Task: estimate the r2SCANh result for HgZn3Si4As8 (P-4).
Answer: formation energy from the elements -0.23 eV atom⁻¹

Task: estimate the r2SCAN meta-GGA result for the Co-Ni-Zn compound CoNi6Zn (Fm-3m).
Answer: formation energy from the elements -0.06 eV atom⁻¹

Task: estimate the DFT (PBEsol) result for wurtzite FeN.
Answer: formation energy from the elements -0.16 eV atom⁻¹

Task: estimate the r2SCAN+U result for strontium copper oxide (SrCu2O4) (Ibam).
Answer: formation energy from the elements -1.43 eV atom⁻¹

Q: What does r2SCAN meta-GGA give for CdGa4ON4 (R3m) (without spin polarization)?
A: The formation energy from the elements is -0.70 eV atom⁻¹.

Q: What does r2SCANh give for strontium scandium oxide (SrSc4O6) (Cmcm)?
A: The formation energy from the elements is -3.43 eV atom⁻¹.

Q: What does r2SCAN+rVV10 give for BiScSe2 (R-3m)?
A: The formation energy from the elements is -1.23 eV atom⁻¹.

Task: estimate the HSE06 hybrid DFT result for lanthanum scandium aluminum oxide (La2ScAlO6) (P21/c).
Answer: formation energy from the elements -3.54 eV atom⁻¹

Task: estimate the r2SCAN meta-GGA result for CaLa(O2)2F (P1).
Answer: formation energy from the elements -2.61 eV atom⁻¹

Task: estimate the r2SCAN+rVV10 result for zinc aluminum telluride (Zn4Al2Te5) (I41/amd).
Answer: formation energy from the elements -0.40 eV atom⁻¹

Task: estimate the r2SCAN+rVV10 result for cesium silver tantalum telluride (Cs2AgTaTe4) (Fddd).
Answer: formation energy from the elements -0.80 eV atom⁻¹

Task: estimate the rev-vdW-DF2 result for zirconium molybdenum oxide (ZrMoO5) (P4/nmm).
Answer: formation energy from the elements -2.55 eV atom⁻¹

Q: What does r2SCAN meta-GGA give for silver scandium sulfide (AgScS2) (R-3m)?
A: The formation energy from the elements is -1.40 eV atom⁻¹.

Q: What does r2SCAN+rVV10 give for lead tin oxide (PbSn3O8) (P2)?
A: The formation energy from the elements is -1.70 eV atom⁻¹.

Task: estimate the PBE0 result for Ba7Sr2Si12O15(CN2)6N8 (P1).
Answer: formation energy from the elements -1.78 eV atom⁻¹

Task: estimate the r2SCAN+rVV10 result for zirconium tin selenide (ZrSn2Se4) (R-3m).
Answer: formation energy from the elements -0.89 eV atom⁻¹

Q: What does DFT (PBEsol) give for barium nitride (BaN4) (I4/mmm)?
A: The formation energy from the elements is -0.34 eV atom⁻¹.

Task: estimate the r2SCAN meta-GGA result for the Ca-Pd-Cd compound CaPd2Cd (I4/mmm).
Answer: formation energy from the elements -0.58 eV atom⁻¹

Task: estimate the r2SCAN meta-GGA result for scandium zirconium oxide (Sc11ZrO16) (I4/mmm).
Answer: formation energy from the elements -3.43 eV atom⁻¹

Q: What does r2SCAN meta-GGA give for CoPt2 (P-3m1)?
A: The formation energy from the elements is -0.11 eV atom⁻¹.

Task: estimate the r2SCAN meta-GGA result for GeSi7C8 (Pmm2).
Answer: formation energy from the elements -0.21 eV atom⁻¹

Q: What does r2SCAN meta-GGA give for the Ti-Ru-Os compound Ti4RuOs3 (R-3m)?
A: The formation energy from the elements is -0.81 eV atom⁻¹.

Q: What does r2SCAN+rVV10 give for TaSe5 (Cmcm)?
A: The formation energy from the elements is -0.43 eV atom⁻¹.

Q: What does r2SCAN meta-GGA give for SiB6 (R-3m)?
A: The formation energy from the elements is 0.05 eV atom⁻¹.
In experiments on SiB6 (phase not stated), the formation enthalpy is -0.173 eV/atom.